Computed values

According to rev-vdW-DF2, the band of the antisymmetric C-H stretch of CH2 bonded to two C (one mode per cell) at the reacting site after the step Ru(chd)(CO)3 → Ru(chd)(CO)2* + CO (chd = 1,3-cyclohexadiene) on α-cristobalite SiO2(101) with 4.9 single silanols per nm² (1.6 nm² cell) (remark: the product may have lower forms) has a mean length of the bonds involved in the stretch of 1.103 Å. At the r2SCAN+rVV10 level, one C atom on free-standing graphene with a six-atom hole (one ring) whose 6 rim atoms each carry one H (remark: r2SCAN+rVV10 missed the one such barrier measured; a lower site may be missing; only between two bound sites, not for getting free; leaving the opening costs more; changing places with one of the sheet's atoms may be far easier) shows a permeation barrier across the sheet relative to the landing site of 1.83 eV. According to r2SCAN, Sr_i in amorphous AlN (charge state q = 0, lowest-energy site per supercell, averaged over supercells) (remark: this method missed its lab check; a learned potential made the glass) has a shortest interatomic distance from Sr of 2.38 Å. At the r2SCAN on HSE06 geometries level, Fe incorporated on the La sublattice ($\mathrm{Fe_{La}}$) in hexagonal La$_2$O$_3$ in P$\bar{3}$m1 (charge 0, spin 5/2, about C3v symmetry, nucleus: O with 1 Fe at 1.90 Å and 3 La at 2.51 to 2.59 Å, 1.9 Å from the atom with the most spin, mean of 3 alike) (remark: in a test radical the isotropic part was over 25% off the all-electron value) shows an isotropic hyperfine parameter a for ¹⁷O of -11.8 MHz and a ¹⁷O anisotropic HFCC A$_{aniso}$ (A∥ = A$_{iso}$ + 2A_aniso) of -1.20 MHz.